{"compound": "ordered Sn₀.₅Ge₀.₅Sb₂Te₄", "system": "2D slab, biaxial in-plane strain ε = +4%", "method": "PBEsol", "strain energy per atom [meV per atom]": 21.20, "average in-plane stress σ2D (+ tensile, − compressive) [N/m]": 3.674}
{"compound": "TaSbO₅", "space_group": "I4mm, tetragonal", "system": "at p = 8 GPa", "method": "r2SCAN+rVV10", "computed smallest direct gap [eV]": 2.510}
{"compound": "half-Heusler SnPtTi", "method": "GW (G0W0 from PBE)", "computed smallest direct gap [eV]": 1.780}
{"compound": "TaWMo", "space_group": "Fmm2", "method": "PBE", "longest W bond length in the first coordination shell [angstrom]": 2.805}